rev-vdW-DF2//r2SCAN+rVV10 gives the etch step (*N)2(*NH)Si(CF3) + HCl(g) → (*N)2(*NH)SiCl + CHF3(g) (HCl replacing CF3) on β-Si3N4(0001) with 6.0 NH2 and 6.0 NH per nm² (1.50 nm² cell) (remark: not checked against measurements; a proton is already shared or passed in the adsorbed state) an adsorption energy before reaction (negative if bound) of -0.99 eV.